Calculated properties

formula	symmetry	method	result
AgAu6Zn2	C2/m, #12	r2SCAN meta-GGA	cell volume per atom 16.8 A^3/atom
CsTi5Te8	C2/m, #12	HSE06 hybrid DFT	calculated minimum direct energy gap 0.29 eV
AgSn3Se4	I4/mmm, #139	r²SCAN+rVV10	free-carrier plasma frequency 3.58 eV; root-mean-square Fermi velocity 5.70 ×10⁵ m/s; product of electrical resistivity ρ and carrier mean free path λ 23.5 ×10⁻¹⁶ Ω m²; lowest Drude plasma frequency 3.39 eV; largest principal plasma frequency 3.67 eV; best-axis ρλ 22.9 ×10⁻¹⁶ Ω m²
ZrRuIrIn	F-43m, #216	r2SCAN meta-GGA	Zr 4d partial density of states at the Fermi level per eV per Zr atom 0.029; Ru 4d partial density of states at the Fermi level per eV per Ru atom 0.14; Ir 5d partial density of states at the Fermi level per eV per Ir atom 0.096; In 5s partial density of states at the Fermi level per eV per In atom 0.00; In 5p partial density of states at the Fermi level per eV per In atom 0.014
CaZnSnO4	Imma, #74	r2SCAN meta-GGA	electron effective mass along b 0.31 mₑ; electron effective mass me* along the c direction 0.35 mₑ; electron effective mass me* along the a direction 0.38 mₑ
Mg4Mn9O13	R3m	HSE06 hybrid DFT	calculated minimum direct energy gap 3.28 eV
Sc3Ir7P4	C2/m	r2SCAN meta-GGA	average interband ε₂ between 800 and 2500 nm 23
C20H20I2N8	P-1, #2	r2SCAN meta-GGA	r²SCAN energy gap without spin-orbit interaction 2.70 eV